Simulation summary

bare Ru(0001) surface versus a methylated amorphous SiO2 surface used to model SiOCH, with 2.8 Si-CH3 and 1.4 OH per nm², initial uptake of RuO4 after the inhibitor 2,2,6,6-tetramethyl-3,5-heptanedione (enol) (100 Pa; a layer with a one-molecule gap in each cell wherever it stays), partial pressure of the precursor: 10 Pa by transition-state theory on r2SCAN+rVV10 (no better than guessing on published processes) (remark: this method missed its lab check on sticking probabilities; first steps on ideal surfaces, not a film's selectivity; one patch of a glass that a learned potential made; the slab may have a lower form; this approach missed its lab check on selectivity; uptake on Ru(0001) is rough; uptake on SiOCH may be too low) => log10 of the uptake rate on Ru(0001) over that on SiOCH (150 °C) 13.2, log10 of the uptake rate on Ru(0001) over that on SiOCH (250 °C) 11.5, log10 of the uptake rate on Ru(0001) over that on SiOCH (350 °C) 10.2